## WSeS in Imm2, No. 44
HSE06+D3 results
energy relative to the C2/m order with 65% unlike pairs: 0.327 meV/atom

## WSeTe in P-3m1, C2/m order with 10% unlike pairs
PET-OMAD-S+D3(BJ) (machine-learned potential) results
energy relative to the C2/m order with 65% unlike pairs: 17.86 meV/atom